Computed values

crystal, functional, remark, reaction energy without zero-point or thermal corrections [eV], "reaction free energy ΔG(T = 200 °C, p_i = 1 bar for each gas) [eV]", "reaction free energy ΔG(T = 300 °C, p_i = 1 bar for each gas) [eV]", "reaction free energy ΔG(T = 400 °C, p_i = 1 bar for each gas) [eV]"
reaction MoH2Cp2(g) + Si2Cl6(g) + 3 H2(g) → MoSi2(s) + 2 CpH(g) + 6 HCl(g), optB88-vdW//rev-vdW-DF2, "this method missed its lab check, putting depositions too far uphill", 3.70, 1.50, 1.03, 0.57